Simulation summary

DFT (PBEsol) gives Mn2Ni4ZnGe (C2/m) (+1.2% uniaxial strain along [001]) a computed band gap of 0.00 eV.

PBE+D3(BJ) gives Bi2Se (P-3m1) a volume of 30.2 Å³ per atom.

MS2 predicts that SrNi2As2 (P4/nmm) (remark: doubtful) has a density of states within about 0.2 eV of the Fermi level of 0.592 states/eV per atom.

DFT (PBEsol) gives MnBi (P63/mmc) a net moment of 1.68 μB per atom. When it is measured, the saturation moment per atom is 1.92 μB (NiAs type, low-temperature phase).